Computed values

hexagonal CoWGe(10-10) surface in P-62m, film thickness 5.2 Å / PBEsol+DMFT / largest lasting moment of a d shell in the paramagnet 0.813 μB / largest instantaneous moment of a d shell 1.569 μB / mass enhancement of the quasiparticles 1.863